First-principles data

With HSE06 on r2SCAN+rVV10 geometries, we obtain for a slab model of the orthorhombic Pca21 HfO2 (101) surface (free-standing, 4 cation layers) (spontaneous polarization along c, positive termination gains 1 F⁻ and negative termination has 1 O swapped for F, both per 36 Å²) (remark: not checked against measurements; the k-mesh can miss a band edge) an ionisation energy (polarization's positive face) of 7.60 eV, an ionisation energy (polarization's negative face) of 8.30 eV, an electron affinity (polarization's positive face) of 2.32 eV, an electron affinity (polarization's negative face) of 3.03 eV and a calculated band gap (counting any surface states) of 5.3 eV.

With HISS, we obtain for interstitial H in amorphous InGaZnO4 (cooling rate of 270 × 10¹² K/s) (32 electron-trapping sites sampled, Fermi level at the CBM) (remark: a learned potential made the glass) a share of sites whose stable charge is +1 of 88 % and a share of sites whose stable charge is -1 of 12 %.

With PBEsol ΔSCF on r2SCAN geometries, we obtain for Ru on the Zr site in monoclinic ZrO2 in No. 14 (charge -2, atom: O with 3 Zr at 2.07 to 2.13 Å, 2.9 Å from the defect) (remark: such values missed their lab check) a core-level O 1s binding-energy shift (relative to the same site in the perfect crystal) of -0.96 eV and a core-level O 1s binding-energy shift (relative to the mean over O's sites in the perfect crystal) of -0.74 eV.

Calculations on the gas-phase dissociation TiCl3(OEt)⁺ → TiCl2(OEt)⁺ + Cl with ωB97M-V//ωB97X-D3(BJ) (remark: not checked against measurements; the ion is at best metastable) yield a dissociation energy at 0 K of 1.67 eV.

Calculations on the aqueous cleavage of the Si-N bond of SiF3-N(SiH3)2 (a cluster model of silicon nitride) by H2PO4⁻ (3 further explicit waters, etchant at 1 mol/L, associative path) with r2SCAN-D4/SMD//B3LYP-D4 (remark: this method missed its lab check) yield a Gibbs energy of the reactant complex relative to the separated reactants (25 °C) of 27.6 kJ/mol, a Gibbs energy of the first transition state relative to the separated reactants (Si-O forms, 25 °C) of 34.7 kJ/mol, a Gibbs energy of the first intermediate relative to the separated reactants (adduct, 25 °C) of 30.5 kJ/mol, a Gibbs energy of the second transition state relative to the separated reactants (H transfer, 25 °C) of 26.6 kJ/mol, a Gibbs energy of the second intermediate relative to the separated reactants (adduct, 25 °C) of -23.2 kJ/mol and a Gibbs energy of the third transition state relative to the separated reactants (Si-O forms, 25 °C) of 12.6 kJ/mol.

With ωB97M-V/SMD//B3LYP-D4, we obtain for the aqueous cleavage of the Si-N bond of Si(OH)3-NH2 (a cluster model of silicon nitride) by OH⁻ (4 further explicit waters, etchant at 1 mol/L, associative path) (remark: this method missed its lab check) a Gibbs energy of the fourth transition state relative to the separated reactants (Si-N breaks, 25 °C) of -10.6 kJ/mol and a Gibbs energy of the product complex relative to the separated reactants (25 °C) of -51.8 kJ/mol.

With r2SCAN-D4//ωB97X-D3(BJ), we obtain for F-atom loss on electron ionization of gaseous ZrF4(PH3) (products: ZrF3(PH3)⁺ + F + 2 e⁻) (remark: not checked against measurements) a thermochemical threshold energy at 0 K of 12.88 eV.

With RPBE//rev-vdW-DF2, we obtain for CHNH2* dissociation to NH2* + CH* on Si-terminated WSi2(112) (tetragonal phase) (remark: not checked against measurements; the surface itself rearranges) a reaction energy (each species adsorbed separately) of -1.45 eV.

Calculations on the metal with the most spin at an O vacancy (charge +1) in a-Ga-Zn-O (cation ratio Ga:Zn = 1:1) with r2SCAN meta-GGA (remark: not checked against measurements; a learned potential made the glass; this method's Ga and In couplings were 30 to 70% too small in two measured radicals; the isotropic part lacks core polarization; such forms are almost never the stable ones; some sites may ionize in a larger cell; some sites aren't minima in HSE06) yield an isotropic ⁶⁹Ga hyperfine coupling (mean over 27 sites where that is Ga) of 2051 MHz, an isotropic ⁶⁹Ga hyperfine coupling (lowest of 27 sites where that is Ga) of 804 MHz, an isotropic ⁶⁹Ga hyperfine coupling (highest of 27 sites where that is Ga) of 4176 MHz and a scatter (1σ) of the isotropic ⁶⁹Ga hyperfine coupling (over 27 sites where that is Ga) of 895 MHz.

Calculations on the reaction H2S(g) → SH* + H* (dissociative adsorption) at the two atoms of one dimer (bare As and bare As) on bare GaAs (001) slab with a c(4×4)β surface reconstruction (at the center dimer of a dimer block, 1.28 nm² supercell) with RPBE//r2SCAN+rVV10 (remark: r2SCAN+rVV10 missed its lab check on barriers) yield an activation barrier (from the adsorbed state) of 1.41 eV, a transition-state energy (relative to the separated reactants) of 1.50 eV, a reverse barrier of 0.27 eV and an overall barrier (largest rise from any state to a later one) of 1.50 eV.

With HSE06 ΔSCF on r2SCAN+rVV10 geometries, we obtain for a Hf atom (in Cl2HHf; bonded to H and 2 Cl, and to 2 O of the surface) of the adsorbed product of the step O-HfCl3* + H2 → O-HfHCl2* + HCl (earlier: HfCl4 binds at O-H and loses Cl as HCl) on α-cristobalite SiO2(101) surface with 4.9 single silanol groups per nm² (areal coverage of 0.61 per square nanometer) (remark: not checked against measurements; the product may have lower forms; less sure for a transition metal in a compound) a core-level Hf 4f7/2 binding-energy shift (relative to Hf bonded to 4 Cl in gaseous HfCl4) of -1.51 eV.

Calculations on rutile-type TiO2 with 1 Si substituted for Ti per 8 formula units (C2/m film in (001) orientation, epitaxial strain η = -2%, ideal rutile axes labeled so that a ≤ b) with PBEsol on r2SCAN+rVV10 geometries (remark: this method missed its lab check) yield an optical permittivity along a of 6.97, an optical permittivity along b of 6.97 and an optical permittivity along c of 8.01.